Computed values

At the GGA-PBEsol level, Ag incorporated on the In sublattice in bixbyite indium sesquioxide (neutral defect on the C2 indium site) shows a separation between the silver atom and each of its 2 nearest oxygen atoms of 2.00 Å, an Ag–O stretching force constant for the 2 nearest O neighbors of 11.1 eV/Å², a d(Ag–O) for the 3rd–4th nearest O atoms of 2.12 Å, a spring constant for stretching between silver and the 3rd to 4th closest oxygen atoms of 4.9 eV/Å², an Ag–O distance (5th to 6th nearest O atoms) of 2.51 Å and a bond-stretching force constant k between Ag and its 5th through 6th closest O atoms of 0.6 eV/Å².